Simulation summary

* CaPd2Al3 intermetallic (space group P6/mmm, no. 191), r2SCAN structure: LAK + Boltzmann transport with a constant mean free path (remark: not checked against measurements) three-axis average of the transverse orbital MR at a field-mean free path product of 100 T nm 8.2 %, three-axis average of the transverse orbital MR at a field-mean free path product of 1000 T nm 130 %, three-axis-averaged longitudinal orbital magnetoresistance at Bλ = 100 T·nm 3.4 %, three-axis-averaged longitudinal orbital magnetoresistance at Bλ = 1000 T·nm 37 %